At the DD-r2SCANH with spin-orbit coupling level, MgCdZn2S4 (space group I-4, tetragonal) shows a calculated E_g of 3.87 eV.
At the Boltzmann equation in r2SCAN+rVV10 level, Mg2GeSiAs4 (space group I-4) shows a fraction of the phonon thermal conductivity carried by interband tunneling at 300 K (r2SCAN BTE) of 0.42 %, a lattice thermal conductivity anisotropy ratio κ_max/κ_min at 300 K (BTE, r2SCAN) of 1.06, a minimum over directions of the lattice thermal conductivity κ_l at 300 K from r2SCAN Boltzmann transport of 15.53 W/mK, an average relative linewidth ⟨Γ/ω⟩ at 300 K from the r2SCAN phonon Boltzmann equation of 0.60 % and an average lattice thermal conductivity at 300 K (r2SCAN+rVV10) of 15.9 W/mK.
According to a photodiode's simulation (drift-diffusion, with HSE06's gap and AMSET on r2SCAN's bands), AgAlS2 (space group P3m1) has a photodetector bandwidth of 2.96 GHz, an efficiency-bandwidth product of 2.96 GHz, a saturation photocurrent per unit area of 351.4 A/cm² and a quantum efficiency under 193 nm illumination of 100 %.
At the HSE level, Cd4ZnTe5 (space group R3m, rhombohedral) shows an E_f of -0.59 eV per atom.
At the r²SCAN level, BaCu2Al3 (space group Cmcm, orthorhombic) shows a minimum directional plasma frequency of 1.89 eV, a max. eigenvalue of the ω_p tensor of 3.56 eV, a plasma frequency along the a axis of 1.89 eV, a plasma energy along the b direction of 3.56 eV, a plasma frequency ω_p along c of 3.22 eV and a √⟨v_F²⟩ of 5.62 10⁵ m/s.
According to r²SCAN, Y3GaTe2 (space group C2/m, monoclinic) (temperature: 300, grain: 20) (remark: without scattering by electrons; metallic, and in good metals electrons carry most of the heat; the lattice part leaves out scattering by electrons, so may be too high) has a largest eigenvalue of κ_lat (r2SCAN, phonon BTE, T = 300 K) of 9.87 W/mK, a direction-averaged phonon thermal conductivity of the isotopically pure crystal at 300 K from the Boltzmann transport equation with r2SCAN of 9.50 W/mK, a phononic thermal conductivity κ_ph parallel to the crystallographic a axis at 300 K from the BTE at the r2SCAN level of 9.86 W/mK, a phonon thermal conductivity along b at 300 K from r²SCAN Boltzmann transport calculations of 8.69 W/mK and a κ_ph ∥ c (300 K, BTE, r2SCAN) of 9.30 W/mK.
At the r²SCAN level, cubic cadmium peroxide shows an incompressibility of 126 GPa.
According to r²SCAN, benitoite-type BaSi4O9 has a net magnetization of 0.00 μ_B/atom.